When a neutral Pd vacancy (site 5 of 5) in ScNbPd14 (space group P4/mmm) (32-atom cell) is calculated with r2SCAN meta-GGA, the mean outward shift of the defect site's first shell of neighbours is -0.043 Å and the largest shift of a host atom is 0.100 Å.

We ran HSE06 hybrid DFT on the (110) surface plane of ScAg8 (space group I4/mmm, tetragonal) (18.3 Å film) and found that its theoretical band gap is 0.00 eV.

When the (11-20) surface of CaHgO2 (space group P63/mmc) (3.6 Å film) is calculated with DFT-LDA, the ionization potential is 5.83 eV.

When the (100) surface of Zn2GaNO2 (space group Cmc21) (4.8 Å film) is calculated with r2SCAN meta-GGA, the electron affinity is 3.50 eV.

We ran GGA-PBEsol on ordered CaAu5Al0.5Ga0.5 (space group P-4m2, tetragonal) and found that its volume is 18.6 Å³/atom.

We ran HSE06 hybrid DFT on a Sb-on-Pb substitution in a sheet of CaPb2O2Cl2 (1 in 10) (remark: doubtful) and found that its largest spin moment on one atom is 0.134 μB.

When a neutral C-on-Mo antisite in MoSiC2 (space group R3m) (28-atom cell, from the pure elements) is calculated with r2SCAN meta-GGA, the formation energy is 1.90 eV.

We ran r2SCAN meta-GGA on a Mo-on-Sc substitution in NiAs-type scandium monotelluride (space group P63/mmc, hexagonal) (1 in 24) and found that its lattice constant a is 4.136 Å, its lattice constant c is 6.870 Å, its mean distance from the doped site to its 6 nearest neighbours is 2.872 Å and its change in volume per atom is -0.993 %.

We ran r2SCAN meta-GGA on a Ge-on-As substitution (6-fold site) in BaAs2O6 (space group C2/c, monoclinic) (1 in 8) and found that its lattice constant a is 7.364 Å, its lattice constant b is 17.88 Å, its lattice constant c is 5.022 Å, its mean distance from the doped site to its 6 nearest neighbours is 1.911 Å and its change in volume per atom is -0.271 %.

We ran r²SCAN+D3(BJ) on the (110) surface plane of hafnium monosulfide (HfS) (space group I41md, tetragonal) (8.3 Å film) and found that its ionization potential is 2.80 eV.

We ran GGA-PBEsol on LaMn2B2 (space group Fmmm, orthorhombic) and found that its volume is 13.8 Å³/atom.

We ran DFT-LDA on a P-on-S substitution (4-fold site) in hexagonal copper(II) sulfide (5.56% P) and found that its density of states within about 0.4 eV of the Fermi level is 0.334 states/eV per atom.